Simulation summary

1. BN (F-43m), -1.6% biaxial strain in the (001) plane: GFN1-xTB (tight binding) energy relative to the unstrained cell 8.195 meV/atom, mean in-plane stress, positive in tension -14.27 GPa
2. SnHfSi2O8 (I-4m2, #119), under biaxial strain of -2.4% in the (001) plane: PBE energy relative to the unstrained cell 14.74 meV/atom, mean in-plane stress, positive in tension -9.035 GPa
3. HfPt2SSe5, sheet, -1% uniaxial strain along a shortest lattice vector: MACE-MPA-0 (machine-learned potential) energy relative to the unstrained cell 0.783 meV/atom, uniaxial stress, positive in tension -0.660 N/m
4. Lu2AsPO8 (I-4m2), -0.8% biaxial strain in the (100) plane: SevenNet-0+D3(BJ) (machine-learned potential) energy relative to the unstrained cell 1.778 meV/atom, mean in-plane stress, positive in tension -3.024 GPa
5. ReO3-type tungsten trioxide, +2% biaxial strain in (001), no Poisson relaxation: AM05 energy relative to the unstrained cell 21.76 meV/atom, mean in-plane stress, positive in tension 12.39 GPa
6. BaZrTe6 (Amm2), +1.5% biaxial strain in the (001) plane: PBE+D3(BJ) energy relative to the unstrained cell 4.873 meV/atom, mean in-plane stress, positive in tension 1.644 GPa
7. MgLi7 (P-6m2, #187), under biaxial strain of +0.8% in the (0001) plane: r2SCAN (remark: doubtful: the k-mesh, or the interpolation on it, may be too coarse) energy relative to the unstrained cell 0.378 meV/atom, mean in-plane stress, positive in tension 0.278 GPa
8. disodium hydrogen phosphate (P21, #4), uniaxially strained by -0.5% along [010]: PBEsol energy relative to the unstrained cell 0.083 meV/atom, uniaxial stress, positive in tension -0.311 GPa
9. HgZn3Se4 (Pm, #6), -1.5% biaxial strain in (010), no Poisson relaxation: MACE-MPA-0+D3(BJ) (machine-learned potential) energy relative to the unstrained cell 5.056 meV/atom, mean in-plane stress, positive in tension -2.300 GPa
10. Ga5P2AsSb2 (Cm, #8), -4.5% [001] uniaxial strain, lateral dimensions fixed: SevenNet-0 (machine-learned potential) energy relative to the unstrained cell 14.79 meV/atom, uniaxial stress, positive in tension -4.416 GPa
11. klockmannite copper(II) selenide, uniaxially strained by +1% along [0001]: PET-OMAD-S (machine-learned potential) energy relative to the unstrained cell 0.773 meV/atom, uniaxial stress, positive in tension 1.229 GPa
12. silver copper sulfide (Pnma, #62), uniaxially strained by +1% along [010]: PET-OMAD-S+D3(BJ) (machine-learned potential) (remark: doubtful: it relaxed to a cell whose proportions differ from the given one's by over 8%) energy relative to the unstrained cell 0.601 meV/atom, uniaxial stress, positive in tension 1.237 GPa